{"formula": "gaseous WBr", "case": "name: tungsten monobromide", "xc": "CCSD(T)//ωB97X-D3(BJ)", "remark": "not checked against measurements; includes a large, rough spin-orbit shift", "vertical IP [eV]": 7.92, "adiabatic IP [eV]": 7.79, "vertical electron affinity (VEA) [eV]": 1.67}
{"formula": "Si_W in a-WN", "case": "mean over sites", "xc": "RPBE on r2SCAN geometries", "remark": "not checked against measurements; a learned potential made the glass", "substitution energy relative to bulk Si and bulk W [eV]": 0.37}
{"formula": "4H polytype of SiC (P6₃mc) with nitrogen substituted for 2.78% of its carbon atoms (1.3×10²¹ dopants per cm³)", "case": "periodic array of neutral dopants, site beside 4 Si (hexagonal), at the undoped r2SCAN lattice, site symmetry 3m, no spin-orbit coupling", "xc": "TASK on r2SCAN geometries", "remark": "the same calculation in HSE06 missed its lab check; another form is close in energy, and other methods may prefer it", "m*e,opt of the undoped host in the RBA at matched carrier density [m_e]": 0.428, "rigid-band unscreened plasma energy of the pristine host at equal electron density [eV]": 2.08}
{"formula": "clean Co(0001)", "case": "Cl atom (bonded to 3 Co of the surface; one of 3 alike) of reacted Si2Cl6 (split into Cl3Si2 (on Co) and 3 × Cl (on Co)), coverage 1.19 per nm²", "xc": "PBEsol ΔSCF on r2SCAN+rVV10 geometries", "remark": "not checked against measurements; other products may be lower", "Cl 2p3/2 binding energy shift relative to Cl bonded to Si in gas-phase Si2Cl6 (work function of the adsorbate-free surface added) [eV]": -2.74}